Computed values

## Cs₂HfCl₆ (Fm3̄m, cubic)
r2SCAN+rVV10 results
V/N: 30 Å3/atom

## LiScTeSe (P3m1, trigonal)
r2SCAN+rVV10 results
V/N: 25 Å3/atom

## SrCoGe₂ (R3̄m, rhombohedral)
r2SCAN results
V/N: 20 Å3/atom

## Ca2Rh4GaGe3 (P-4m2)
r2SCAN results
V/N: 18 Å3/atom

## Ag5Au3 (Cmmm)
r2SCAN results
V/N: 17 Å3/atom

## NaMnSn₂Cl₈ (P2/m, monoclinic)
r2SCAN+U+rVV10 results
V/N: 26 Å3/atom

## Cu₂Zn₈Ga (C2/m, monoclinic)
r2SCAN results
V/N: 15 Å3/atom

## Mg₂VIr₃ (Cmmm, orthorhombic)
r2SCAN results
V/N: 14 Å3/atom

## Ag₉Ge₂O₈I (C2/m, monoclinic)
r2SCAN results
V/N: 17 Å3/atom

## Mg₂In₃VS₈ (R3̄m, rhombohedral)
r2SCAN results
V/N: 22 Å3/atom

## ZrAuGe (Pnma, orthorhombic)
r2SCAN results
V/N: 18 Å3/atom

## Ba₃Ga₂ (P6₃/m, hexagonal)
r2SCAN results
V/N: 40 Å3/atom